{"compound": "hexagonal ScTaSe2Te2", "space_group": "P-6m2, #187", "method": "PBE+D3(BJ)", "density [g/cm³]": 7.164, "mean distance to the nearest neighbour [Å]": 2.730, "lattice constant a [Å]": 3.737, "lattice constant c [Å]": 12.25, "mean distance from the Ta site to its 6 nearest neighbours [Å]": 2.807}
{"compound": "Pb2TiZrO6", "space_group": "P4/mmm", "method": "PBEsol", "hole mass (harmonic mean over directions) [m_e]": 0.433}
{"compound": "rhombohedral MgZn4O5", "space_group": "R3m, #160", "system": "(0001) biaxial strain, ε_∥ = +3%, ε_⊥ = 0", "method": "PBEsol", "hole mass (harmonic mean over directions) [m_e]": 0.539, "energy relative to the unstrained cell [meV/atom]": 22.38, "mean in-plane stress, positive in tension [GPa]": 9.449}
{"compound": "WMoCo6", "space_group": "P-6m2", "system": "-1% uniaxial strain along [11-20]", "method": "PBE", "density of states within about 0.2 eV of the Fermi level [states/eV per atom]": 0.722, "spin polarisation near the Fermi level [%]": -13.37, "largest spin moment on one atom [μB]": 0.386, "energy relative to the unstrained cell [meV/atom]": 1.524, "uniaxial stress, positive in tension [GPa]": -3.982}
{"compound": "orthorhombic PbHfS3", "space_group": "Pnma, #62", "system": "-1.5% axial strain in the [010] direction", "method": "LDA (VWN)", "theoretical smallest direct gap [eV]": 1.343}
{"compound": "tetragonal Ru2Ni3Zn", "space_group": "P4/mmm, #123", "method": "PBEsol", "remark": "doubtful", "energy of formation [eV/atom]": 0.02}
{"compound": "trigonal MgCd2ZnO4", "space_group": "P3m1, #156", "system": "(0001) biaxial strain, ε_∥ = -4.5%, ε_⊥ = 0", "method": "PBE+U", "remark": "doubtful: so small a gap may close between the k-points", "theoretical band gap [eV]": 0.05}
{"compound": "trigonal SnSi5C6", "space_group": "P3m1, #156", "system": "biaxial ε_∥ = -1.5%, (0001) plane", "method": "PET-OMat-S (machine-learned potential)", "energy relative to the unstrained cell [meV/atom]": 7.841, "mean in-plane stress, positive in tension [GPa]": -7.551}